r2SCAN on HSE06 geometries predicts that Au on a lattice site (Au_{C}) in cubic diamond (carbon) (charge +2, spin 1/2, about C3v symmetry, nucleus: C with 4 C at 1.52 to 1.54 Å, 3.64 Å from the atom with the most spin, mean of 3 alike) (remark: in a test radical the isotropic part was over 25% off the all-electron value) has an isotropic ¹³C hyperfine coupling a of 8.67 MHz and an axial ¹³C hyperfine coupling b (A∥ = a + 2b) of 1.66 MHz.